DFT results

We ran r2SCAN on rhombohedral VMn2GaO6 (No. 146) (-1.6% biaxial strain in the (0001) plane) and found that its strain normal to the (0001) plane is 1.463 %. When PtNi2Ge4 (R-3m) (-1.2% biaxial strain in the (0001) plane) is calculated with r2SCAN, the strain normal to the (0001) plane is 0.716 %.